First-principles data

[r2SCAN+rVV10 shifted to the HSE06 gap] triclinic C9H10N2O5 (P-1, #2): photon energy at which the direct absorption coefficient reaches 1 μm⁻¹ = 4.75 eV, theoretical onset–gap separation (E_onset − E_gap) = 0.17 eV, photon energy at which the direct absorption coefficient reaches 10 μm⁻¹ = 5.01 eV, α_dir(589 nm) = 0.00 per μm, ideal PCE at 0.5 μm absorber thickness (direct transitions only) = 0.0 %
[r2SCAN] trigonal Tl4Rb2O7 (P-31m, #162): mean atomic volume = 17 Å3/atom
[r2SCAN] LaGdTl6 (P4/mmm): zz component of the La electric-field-gradient tensor in its principal axis system = 1.36 ×10²¹ V/m², electric field gradient asymmetry η at the lanthanum nucleus = 0.00, magnitude of the La quadrupole coupling constant = 6.78 MHz, La NQR frequency ν_NQR (highest line) = 1.45 MHz, zz component of the Gd electric-field-gradient tensor in its principal axis system = -1.74 ×10²¹ V/m², electric field gradient asymmetry η at the gadolinium nucleus = 0.00
[r2SCAN] tetragonal CuLaAsO (P4/nmm, #129): R(450 nm) = 28 %, R(550 nm) = 28 %, R(633 nm) = 22 %, R(650 nm) = 21 %